First-principles data

Within r2SCAN, a (001)-oriented orthorhombic Ni5Al surface (Pmmn, no. 59) (9.9-Å-thick slab) is found to have a DOS within ~0.2 eV of EF of 0.886 states/eV per atom, a spin polarisation in the vicinity of the Fermi level of -53.90 % and a maximum local spin moment of 0.737 μB.

Within r2SCAN, the (10-10) surface of Sc2Pt3Sn (P-3m1) (11.9 Å film) is found to have a DOS within ~0.2 eV of EF of 0.444 states/eV per atom.

a (0001)-oriented hexagonal Co surface (P6/mmm, no. 191) (5.6-Å-thick slab) was studied in HSE06 (remark: doubtful: the cells may be in different spin or electronic states, so their differences needn't come from the stated change), where its DOS within ~0.2 eV of EF equals 0.255 states/eV per atom, its spin polarisation in the vicinity of the Fermi level equals -24.94 % and its maximum local spin moment equals 2.147 μB.

a (100)-oriented orthorhombic TaNbWSi6 surface (Fmm2, no. 42) (4.6-Å-thick slab) was studied in r2SCAN, where its DOS within ~0.2 eV of EF equals 0.631 states/eV per atom.

Within r2SCAN+SOC, a (110)-oriented tetragonal WAl surface (P4/nmm, no. 129) (11.5-Å-thick slab) is found to have a DOS within ~0.2 eV of EF of 0.457 states/eV per atom.

tetragonal Ta3WRu2 (P4/mmm, no. 123) was studied in HISS, where its DOS within ~0.2 eV of EF equals 0.372 states/eV per atom.

The (10-10) surface of LaCoZn (P-62m) (18.2 Å film) was studied in r2SCAN+rVV10, where its DOS within ~0.2 eV of EF equals 0.615 states/eV per atom.

Within MS-PBEl, SrAu2Ga (P63/mmc) is found to have a DOS within ~0.2 eV of EF of 0.447 states/eV per atom.

Within rev-vdW-DF2, trigonal LaZrNi2Ge2 (P-3m1, no. 164) is found to have a DOS within ~0.2 eV of EF of 0.606 states/eV per atom.

Within PBEsol, the (100) surface of CSi7 (C2/m) (3.7 Å film) is found to have a DOS within ~0.2 eV of EF of 0.519 states/eV per atom.

a (110)-oriented tetragonal Ta3Ru2Al surface (P4/mmm, no. 123) (6.3-Å-thick slab) was studied in r2SCAN, where its DOS within ~0.2 eV of EF equals 0.681 states/eV per atom.

Within WC, rhombohedral Fe2Co3 (R-3m, no. 166) is found to have a DOS within ~0.2 eV of EF of 0.854 states/eV per atom, a spin polarisation in the vicinity of the Fermi level of -61.52 % and a maximum local spin moment of 2.596 μB.

Within r2SCAN, a (110)-oriented tetragonal Mg2Pd3Zn surface (P4/mmm, no. 123) (8.4-Å-thick slab) (remark: doubtful) is found to have a DOS within ~0.2 eV of EF of 0.347 states/eV per atom.

The (110) surface of Zr2PdAl (P4/mmm) (8.5 Å film) was studied in HSE06, where its DOS within ~0.2 eV of EF equals 0.710 states/eV per atom.

Within r2SCAN+SOC, a (100)-oriented tetragonal Au4Cu3 surface (I4/mmm, no. 139) (4.4-Å-thick slab) (remark: doubtful) is found to have a DOS within ~0.2 eV of EF of 0.360 states/eV per atom.

Within mTASK, a (101)-oriented tetragonal SrCa2Zn3 surface (P4/mmm, no. 123) (10.5-Å-thick slab) is found to have a DOS within ~0.2 eV of EF of 0.463 states/eV per atom.